DFT results

Calculations on a 2D sheet of ordered Hf₀.₅Zr₀.₅SSe (space group No. 6) (1 layer) with HSE06+D3(BJ) yield a calculated Eg (direct) of 1.493 eV and a harmonic mean of the directional hole effective masses of 0.221 m_0.
Calculations on the (110) surface of Ca3Pd2Ag (space group P4/mmm) (7.5 Å film) with HSE06 hybrid DFT (remark: doubtful) yield a near-Fermi-level density of states (DOS, window half-width ≈ 0.2 eV) of 0.309 states/eV per atom.
Calculations on the AgPdSc₂ (1 1 0) surface (space group No. 123) (11.7 Å film) with r2SCAN meta-GGA yield a calculated band gap Eg of 0.00 eV.
With HSE06 hybrid DFT, we obtain for neutral Si(In) in In₃CuCa₃Si₂ (space group No. 157) (27-atom cell) a near-Fermi-level density of states (DOS, window half-width ≈ 0.4 eV) of 0.229 states/eV per atom.
With r2SCAN meta-GGA, we obtain for P(As) in Co₂Sc₅As (space group No. 69) (1 in 4) a substitutional energy of -0.06 eV.
Calculations on the MnMg₃O₄ (1 0 0) surface (space group No. 139) (6.4 Å film) with DFT (PBEsol) (remark: not the ground state) yield a workfunction of 2.24 eV.
With HSE06 hybrid DFT, we obtain for neutral In(Al) in Al₂In₅As₇ (space group No. 119) (28-atom cell) a calculated widest DOS gap near the Fermi level EF of 0.918 eV and a calculated occupied-unoccupied gap of 0.918 eV.
With r2SCAN+rVV10, we obtain for FeLa₂BaS₅ (space group No. 140) a maximum local spin moment of 3.330 μB.
With HSE12, we obtain for Ca substituting for K in K2RuF2Cl4 (space group C2/m) (1 in 8) (remark: doubtful) a calculated widest DOS gap near the Fermi level EF of 0.912 eV.
With r2SCAN meta-GGA, we obtain for Sr4MgZnSb4 (space group Cm) a calculated band gap Eg of 0.99 eV.
Calculations on neutral V(Zn) in ordered Cd₀.₅Hg₀.₂₅Zn₀.₂₅Se (space group No. 115) (32-atom cell, from the pure elements) with HSE06 hybrid DFT (remark: doubtful: it includes the strain energy of another functional's geometry) yield a ΔEf of 4.35 eV.
With AM05, we obtain for ZrNbMo (space group Imma) a formation energy of -0.06 eV/atom.
Calculations on LaPdHg (space group P-62m) with r2SCAN+D3(BJ)-ATM yield a near-Fermi-level density of states (DOS, window half-width ≈ 0.2 eV) of 0.675 states/eV per atom.
With PET-OMat-S (machine-learned potential), we obtain for Tl₂BeGeTe₄ (space group No. 121) an isotropic shear modulus μ (Hill approximation) of 11.23 GPa, an E_VRH of 28.96 GPa, a single-crystal elastic constant C11 of 34.15 GPa, a single-crystal elastic constant C12 of 14.28 GPa, a single-crystal elastic constant C13 of 13.11 GPa and a single-crystal elastic constant C33 of 63.28 GPa.
Calculations on the NiPt₂ (0 0 1) surface (space group No. 139) (16.5 Å film) with HSEsol yield a magnetization M of 0.58 μB/atom.
Calculations on Sb(Bi) in BiLuO₃ (space group No. 161) (12.5% Sb) with SCAN0 yield a calculated widest DOS gap near the Fermi level EF of 5.147 eV and a calculated occupied-unoccupied gap of 5.147 eV.